* decomposition of adsorbed Rh(acac)3 to adsorbed Rh(acac)2 and adsorbed acetylacetonate on the rhodium (111) surface precovered with 7.6 hydrogen atoms per square nanometer, 1.57 nm² cell, acac: acetylacetonate: r²SCAN+rVV10//rev-vdW-DF2 (remark: the same calculation in rev-vdW-DF2 missed its lab check on clean surfaces' barriers; the energy of spin polarization is rev-vdW-DF2's; any barrier to entering the layer is left out; no saddle, and the path may rise further; the slab's lower magnetic state isn't used) energy of the proposed path's top relative to the gas-phase reactant -1.60 eV
* reaction Al(CH3CH(CH2)CH3)2(CH2CHCH2)* → Al(CH3CH(CH2)CH3)(CH2CHCH2)* + CH3CH(CH2)CH3* on Al/Rh-terminated RhAl(110): r²SCAN+rVV10//rev-vdW-DF2 (remark: the same calculation in rev-vdW-DF2 missed its lab check; no saddle was found on the path) energy of the proposed path's top relative to the gas-phase reactant -2.71 eV
* SiBr4* → SiBr3* + Br* on W(110): RPBE//rev-vdW-DF2 (remark: it probably has a faster way to split; no saddle, as the path falls straight to the products; a reactant or product has no intact minimum; further bonds break past the saddle) energy of the proposed path's top relative to the gas-phase reactant -1.72 eV
* reaction Cu(dmap)2* → Cu(dmap)* + dmap* on Al-terminated θ-CuAl2(001) precovered with 1.6 dmap per nm², 1.83 nm² cell, dmap: 1-dimethylamino-2-propoxide: RPBE//rev-vdW-DF2 (remark: the surface itself rearranges; the layer rearranges into a higher form than its reference, and a lower one may exist; the barrier may be far too high, as the top wasn't joined to the reactant; no saddle, as the path falls straight to the products) energy of the proposed path's top relative to the gas-phase reactant 0.72 eV
* the reaction O2* → 2 O* on N-terminated ε-TaN(10-11): r²SCAN+rVV10//rev-vdW-DF2 (remark: the same calculation in rev-vdW-DF2 missed its lab check; probably too high; it probably has a faster way to split; no saddle, as the path falls straight to the products; a reactant or product has no intact minimum) energy of the proposed path's top relative to the gas-phase reactant -5.03 eV
* reaction AlCpI2* → AlCpI* + I* on Al/Co-terminated CoAl(110): r²SCAN+rVV10//rev-vdW-DF2 (remark: the same calculation in rev-vdW-DF2 missed its lab check; close to its periodic image, so may depend on the cell's size; the barrier may be far too high, as the path may not begin at the reactant's lowest pose; no saddle was found on the path; the slab's lower magnetic state isn't used) energy of the proposed path's top relative to the gas-phase reactant -4.14 eV
* fragmentation of surface-bound Al(C2H5)3 into surface-bound Al(C2H5)2 and C2H5 on NiAl(110) with Al/Ni termination and a pre-existing Ni adlayer of 22.4 atoms nm⁻², 0.94 nm² cell: r²SCAN+rVV10//rev-vdW-DF2 (remark: the same calculation in rev-vdW-DF2 missed its lab check on clean surfaces' barriers; the surface itself rearranges; may include the slab's own magnetism; the program warned about an electronic state; the layer rearranges into a lower form than its reference; no saddle was found on the path; a reactant or product has no intact minimum; further bonds break past the saddle) energy of the proposed path's top relative to the gas-phase reactant -3.03 eV, energy of the proposed path's top less that on the clean surface, both relative to the gas -1.85 eV
* SiHI3* → SiHI2* + I* on Mo(321): r²SCAN+rVV10//rev-vdW-DF2 (remark: the same calculation in rev-vdW-DF2 missed its lab check; it probably has a faster way to split; no saddle, as the path falls straight to the products; a reactant or product has no intact minimum; further bonds break past the saddle) energy of the proposed path's top relative to the gas-phase reactant -5.69 eV
* the reaction Ni(acac)2* → Ni(acac)* + acac* on Ni(111), acac: acetylacetonate: r²SCAN+rVV10//rev-vdW-DF2 (remark: the same calculation in rev-vdW-DF2 missed its lab check; close to its periodic image, so may depend on the cell's size; no saddle, and the path may rise further) energy of the proposed path's top relative to the gas-phase reactant -2.55 eV
* bond-breaking step BH3* → BH2* + H* on fluorine-precovered iridium (111), 7.8 F nm⁻², 1.03 nm² cell: rev-vdW-DF2 (remark: this method missed its lab check on clean surfaces' barriers; any barrier to entering the layer is left out; no saddle was found on the path) energy of the proposed path's top relative to the gas-phase reactant -2.60 eV
* surface reaction SiFI3* → SiFI2* + I* on the Si-terminated IrSi(011) surface (axes b < a < c): RPBE//rev-vdW-DF2 (remark: no saddle, as the path falls straight to the products; the top lies below the separated reactants or products) energy of the proposed path's top relative to the gas-phase reactant 0.34 eV
* the reaction O2* → 2 O* on Al-terminated Al3Ta(110): r²SCAN+rVV10//rev-vdW-DF2 (remark: the same calculation in rev-vdW-DF2 missed its lab check; it probably has a faster way to split; no saddle, as the path falls straight to the products; a reactant or product has no intact minimum) energy of the proposed path's top relative to the gas-phase reactant -2.71 eV
* the reaction Mo(CO)6* → Mo(CO)5* + CO* on Si-terminated tetragonal MoSi2(112) precovered with 15.7 Si per nm², 1.65 nm² cell: optB88-vdW//rev-vdW-DF2 (remark: the same calculation in rev-vdW-DF2 missed its lab check on clean surfaces' barriers; the barrier may be far too high, as the path may not begin at the reactant's lowest pose; the surface itself rearranges; the layer rearranges into a lower form than its reference; the search may have missed a lower arrangement of the layer; the layer is metastable; the barrier may be far too high, as the top wasn't joined to the reactant; no saddle, as the path falls straight to the products) energy of the proposed path's top relative to the gas-phase reactant -0.91 eV
* the reaction O2* → 2 O* on Ru(0001) precovered with 5.9 C2H5 per nm², 1.02 nm² cell: r²SCAN+rVV10//rev-vdW-DF2 (remark: the same calculation in rev-vdW-DF2 missed its lab check on clean surfaces' barriers; any barrier to entering the layer is left out; no saddle was found on the path; the top lies below the separated reactants or products) energy of the proposed path's top relative to the gas-phase reactant -1.82 eV
* the reaction SiH2Cl2* → SiH2Cl* + Cl* on Si-terminated C54-TiSi2(111) precovered with 17.6 Ti per nm², 1.36 nm² cell: rev-vdW-DF2 (remark: this method missed its lab check on clean surfaces' barriers; the program warned about an electronic state; no saddle, as the path falls straight to the products; a reactant or product has no intact minimum; further bonds break past the saddle) energy of the proposed path's top relative to the gas-phase reactant -0.57 eV
* cleavage of one I atom from adsorbed SiCl3I to form SiCl3* and I* on the Sc/Si termination of ScSi(010) (axes chosen so that c < a < b): optB88-vdW//rev-vdW-DF2 (remark: the same calculation in rev-vdW-DF2 missed its lab check; it probably has a faster way to split; no saddle, as the path falls straight to the products; a reactant or product has no intact minimum) energy of the proposed path's top relative to the gas-phase reactant -3.56 eV
* Zn(C2H5)Cl* → Zn(C2H5)* + Cl* on Co(0001): optB88-vdW//rev-vdW-DF2 (remark: the same calculation in rev-vdW-DF2 missed its lab check; no saddle, as the path falls straight to the products; a reactant or product has no intact minimum) energy of the proposed path's top relative to the gas-phase reactant -1.60 eV
* Al(CH3)2I* → Al(CH3)2* + I* on the Al-terminated Al3Ti(110) surface: rev-vdW-DF2 (remark: this method missed its lab check; no saddle, as the path falls straight to the products; further bonds break past the saddle; the top lies below the separated reactants or products) energy of the proposed path's top relative to the gas-phase reactant -1.36 eV